Simulation summary

1. ScTi3Ir4 (space group P4/mmm): r²SCAN Sc 3d electron count per atom (filled states) 1.9, occupied Sc 3d band centre relative to EF -3.01 eV, Ti 3d electron count per atom (filled states) 2.8, occupied Ti 3d band centre relative to EF -3.05 eV, Ir 5d electron count per atom (filled states) 8.0, occupied Ir 5d band centre relative to EF -3.60 eV
2. Cl6 H4 N1 Sb1 (space group C2/c): r2SCAN+rVV10 me* (DOS) 2.2 m_0, Nc at room temperature 8.3e+19 per cm³, energy separation between the two lowest conduction bands 0.05 eV, hole mass 6.7 m_0, density of states effective mass of holes 9.3 m_0, effective density of states for holes at room temperature 7.2e+20 per cm³
3. Er4O3Br4 (space group Pmm2): r2SCAN+rVV10 (remark: 4f levels left out) formation energy relative to the convex hull 0.0 meV atom⁻¹, ρ_calc 7.46 g/cm³
4. CsCuZnS2 (space group Cmme): r2SCAN+rVV10 E_form -0.9 eV per atom
5. Fe2 V1 W1 (space group P4/mmm): r²SCAN ħω_p (intraband, unscreened) 4.41 eV, minimum principal-axis bare plasma energy ħω_p,min 3.88 eV, energy of the lowest plasmon mode 17.32 eV, localised surface plasmon Q factor (−ε1/ε2) for 633 nm light 0.19, solar absorptance αs (opaque) 40 %, light transmittance τv of a 10 nm layer 24 %
6. Zr2MnCoIr2Al2 (space group P-4m2): r²SCAN CIELAB lightness L* 72, CIELAB red-green coordinate a* 1, colour coordinate b* -3, CIELAB chroma 4
7. Cs1 N2 Na1 O6 (space group C2/c): r²SCAN Cs 5p electron count per atom (filled states) 6.0, barycentre of the filled part of the Cs 5p band referenced to the valence band edge Ev -6.10 eV, N 2p electron count per atom (filled states) 1.8, barycentre of the filled part of the N 2p band referenced to the valence band edge Ev -7.73 eV, O 2p electron count per atom (filled states) 4.5, barycentre of the filled part of the O 2p band referenced to the valence band edge Ev -2.97 eV
8. La2PdAl (space group P4/mmm): r²SCAN electric field gradient Vzz at La -0.80 ×10²¹ V/m², asymmetry parameter of the electric field gradient at La 0.00, magnitude of the La quadrupole coupling constant 4.00 MHz, highest nuclear quadrupole resonance frequency of lanthanum 0.858 MHz, electric field gradient Vzz at Pd -0.71 ×10²¹ V/m², asymmetry parameter of the electric field gradient at Pd 0.00